Computed values

Crystal; Symmetry; System; expt.; Functional; Remark; Result
InLuO3; P6_3cm, no. 185; -; density = 8.3 g/cm³; r²SCAN; -; "density 8.29 g/cm³; energy above competing phases 33 meV/atom; cohesive energy 5.87 eV/atom"
InO9V3; C2/c, no. 15; -; -; r2SCAN+rVV10; -; "shear modulus 20 GPa; Young's modulus 49 GPa"
ScSe4Ti; P2/m, no. 10; -; -; optB86b-vdW; -; "density 4.98 g/cm³; energy above competing phases 89 meV/atom; states at Fermi level 0.37 per eV per atom"
Ge3La3Li; Cmcm, no. 63; -; -; r²SCAN; the magnetic order is undecided; "largest atomic moment 0.16 μB; magnetisation 0.09 T; size of the spin polarisation at Fermi level 7 %; lead of parallel spins over the best other order 2 meV per magnetic atom"
N8Ti7W; Fm-3m, no. 225; -; -; r²SCAN; -; volume 9.5 Å³/atom
Ga3N4Y; Cm, no. 8; -; -; r2SCAN+rVV10; -; bulk modulus 161 GPa
MnPd4; I4/m, no. 87; (121)-oriented surface, slab: large; -; r²SCAN; -; adsorption energy of CO by r2SCAN -2.00 eV
Lu11O48Y12Zr; P1, no. 1; -; -; HSE06; -; theoretical band gap 3.27 eV
La5Se8Sr; I-4, no. 82; -; -; r2SCAN+rVV10; -; energy of formation -2.35 eV/atom
AlGeTe3; R-3, no. 148; -; -; r2SCAN+rVV10; -; net moment 0.00 μB/atom
AlGa7Gd8O24; P-1, no. 2; U: 5, valence: 3; -; r2SCAN+U, with Gd³⁺ and U = 5 eV; -; "position of the highest filled 4f level by r2SCAN+U -4.7 eV; position of the lowest empty 4f level by r2SCAN+U 7.1 eV"
ZnIn2SnSb4; I-42m; -; -; r2SCAN+rVV10; -; volume 32.9 Å³/atom
HgO40Si8Zn15; P1, no. 1; -; -; r²SCAN; -; volume 13.7 Å³/atom
Pd4Sn3; I4/mmm; -; -; r²SCAN; -; net moment 0.00 μB/atom
alpha-BiNbO4; -; (010)-oriented surface; -; r²SCAN; -; surface energy 0.68 J/m2
IrIn3; P42/mnm; (100) surface; -; RPBE; -; work function 3.83 eV